Computed values

Crystal, Space group, System, Method, Remark, Result
Ra2NdBiO6, C2/m, -, DFT-r2SCAN, -, decomposition energy per O2 released 4.23 eV per molecule; first-step weight loss due to O2 release 1.8 %
Ca2Fe2O5, Ima2, species: O2, DFT-r2SCAN, -, decomposition energy per O2 released 5.95 eV per molecule; first-step weight loss due to O2 release 17.7 %
AgSO4, C2/c, -, DFT-r2SCAN, -, decomposition energy per O2 released 0.48 eV per molecule; first-step weight loss due to O2 release 3.9 %
cubic double perovskite Ba2MgReO6, -, -, DFT-r2SCAN, -, decomposition energy per O2 released 6.76 eV per molecule; first-step weight loss due to O2 release 8.3 %
Sr2CoSi2O7, P-421m, species: O2, r2SCAN+U, -, decomposition energy per O2 released 5.34 eV per molecule; first-step weight loss due to O2 release 4.0 %
NaSr2IO6, P21/c, -, DFT-r2SCAN, -, decomposition energy per O2 released 2.50 eV per molecule; first-step weight loss due to O2 release 15.2 %
Li2NiO2F, C2/m, -, r2SCAN+U, the crystal is unstable, decomposition energy per O2 released 1.96 eV per molecule
Ra2GdBiO6, P4/mmm, -, DFT-r2SCAN, the crystal is unstable, decomposition energy per O2 released 2.48 eV per molecule
Sr2PbO4, Pbam, -, DFT-r2SCAN, -, decomposition energy per O2 released 3.01 eV per molecule; first-step weight loss due to O2 release 3.6 %
K2PbO3, Pnma, -, DFT-r2SCAN, the crystal is unstable, decomposition energy per O2 released 2.15 eV per molecule
Na2Ba4W2O11, Amm2, -, DFT-r2SCAN, -, decomposition energy per O2 released 8.76 eV per molecule; first-step weight loss due to O2 release 9.8 %
cubic double perovskite Ba2MgWO6, -, -, DFT-r2SCAN, -, decomposition energy per O2 released 8.74 eV per molecule; first-step weight loss due to O2 release 8.3 %
Rb5TlO4, P21212, -, DFT-r2SCAN, the crystal is unstable, decomposition energy per O2 released 3.84 eV per molecule
CaPtO3, R-3, -, vdW-DF3-opt2, the crystal is unstable, decomposition energy per O2 released 1.70 eV per molecule
Gd2CrO6, I-42m, -, DFT-r2SCAN, the crystal is unstable, decomposition energy per O2 released 1.83 eV per molecule
Fr2KMnO4, P21/m, -, r2SCAN+U, -, decomposition energy per O2 released 6.02 eV per molecule; first-step weight loss due to O2 release 2.6 %
RbCrO3F, Cc, -, DFT-r2SCAN, -, decomposition energy per O2 released 0.20 eV per molecule; first-step weight loss due to O2 release 2.3 %
Ba3Mn2O8, R-3m, -, r2SCAN+U, the crystal is unstable, decomposition energy per O2 released 0.63 eV per molecule
Cs2KMnO4, P21/m, "species: O2, start: crystal", DFT-r2SCAN, -, decomposition energy per O2 released 7.05 eV per molecule; first-step weight loss due to O2 release 3.5 %
LiBa2NiO4, I-4, -, r2SCAN+U, the crystal is unstable, decomposition energy per O2 released -1.91 eV per molecule
Ra3FeO5, I4/mcm, -, DFT-r2SCAN, the crystal is unstable, decomposition energy per O2 released 4.80 eV per molecule
PbO2, Pnma, -, DFT-r2SCAN, the crystal is unstable, decomposition energy per O2 released -0.07 eV per molecule
Sr2GdBiO6, P21/c, -, DFT-r2SCAN, -, decomposition energy per O2 released 2.85 eV per molecule; first-step weight loss due to O2 release 2.5 %
Ra2FeO4, I4/mmm, -, DFT-r2SCAN, the crystal is unstable, decomposition energy per O2 released 3.92 eV per molecule